Calculated properties

- orthorhombic AlScCa$_{2}$Se$_{5}$ [Cmc2$_{1}$, #36]: DFT-r2SCAN volume 24.2 Å³ per atom
- Ta2V4Si3C3 [C2/c]: DFT-r2SCAN volume 11.9 Å³ per atom
- Ti3In5 [Pmmm]: DFT-r2SCAN volume 20.1 Å³ per atom
- tetragonal AlGa$_{2}$MgSr [I$\bar{4}$m2, #119]: DFT-r2SCAN volume 22.2 Å³ per atom